First-principles data

- Hf3Co (Cmcm): r²SCAN-L density of electronic states g(E) within roughly 0.4 eV on either side of the Fermi level 1.175 states/eV per atom
- Ag6InSb (silver indium antimonide) (I4/mmm, No. 139): GGA-PBEsol cell volume per atom 18.5 Å3/atom
- Ti4Si2CdSb5 (Amm2), middle pair: GGA-PBEsol density of electronic states g(E) within roughly 0.4 eV on either side of the Fermi level 0.577 states/eV per atom, defect pairing energy (negative when pairing is favourable) 0.249 eV
- Sn2SiGeS4Se4 (P-1, No. 2): HSE06+D3 theoretical band gap Eg 0.82 eV
- K2CdSnS4 (potassium cadmium tin sulfide) (C2, No. 5), (100) facet, 10.6 Å film: HSE06 E_surf 0.25 J/m²
- TlGe3SbTe5 (Cm, No. 8), Se_Te center (site 3 of 5), 1 in 15: HSE06 theoretical largest spacing between adjacent energy levels near the Fermi level 0.636 eV, theoretical E_LUMO − E_HOMO 0.636 eV
- Ta4V3 intermetallic (P6/mmm, No. 191): r²SCAN cell length a 4.968 Å, c 5.291 Å
- TiTaCu intermetallic (P4/nmm, No. 129), (100) facet, 4.8 Å film: r²SCAN average nearest-neighbor distance 2.604 Å, film thickness (nucleus to nucleus) 2.924 Å, min. internuclear distance 2.512 Å
- Po4S5O3 (P-43m): PET-MAD-S 1.6 (machine-learned potential) (remark: doubtful: the cell and its end members may not have kept one structure) mixing energy relative to PoO2 and PoS2 in the Fm-3m structure 328.8 meV/atom
- Ag2CuSnS4 (silver copper tin sulfide) (I-4, No. 82): r²SCAN+D3(BJ)-ATM+SOC density of electronic states g(E) within roughly 0.4 eV on either side of the Fermi level 0.566 states/eV per atom
- Au6AgIn3 intermetallic (P21/m, No. 11): GGA-PBEsol lowest zone-centre optic mode frequency (negative when imaginary) 17.17 cm⁻¹
- SnGeSe4, Sb_Sn center in a sheet, 1 in 4: revTPSS (remark: doubtful: it includes the strain energy of another functional's geometry) substitution energy 0.58 eV
- ThCr2Si2-type Co2NpSi2, Al_Co center, 25% Al: GGA-PBEsol (remark: not the ground state) density of electronic states g(E) within roughly 0.4 eV on either side of the Fermi level 1.615 states/eV per atom, spin polarisation in the vicinity of the Fermi level 60.29 %, net spin magnetization integrated over the cell 6.816 Bohr magnetons, largest single-site spin moment (m_max) 3.134 Bohr magnetons
- ZrMn3In6 intermetallic (Pm, No. 6): PET-OMat-S (machine-learned potential) incompressibility 58 GPa
- ScAg5O9 (scandium silver oxide) (P1, No. 1), middle pair: PET-OMAD-S (machine-learned potential) defect pairing energy (negative when pairing is favourable) -0.125 eV
- (010) wurtzite-derived BeSiN2 surface, 8.6 Å film: r²SCAN theoretical band gap Eg 3.85 eV